{"compound": "4H-silicon carbide", "space_group": "P63mc", "system": "interstitial Ru, 4H host, defect charge +2", "method": "r²SCAN", "remark": "such values missed their lab check", "C 1s BE(defective) − BE(pristine), initial state only, 3-atom mean for the lower-valued of 2 kinds of site at 2.2 Å from the defect centre [eV]": 1.53, "average initial-state C 1s core-level shift (CLS, binding-energy scale) from pristine bulk for 3 atoms in the shell 2.2 Å from the defect center, higher in value of the shell's 2 environments [eV]": 1.74}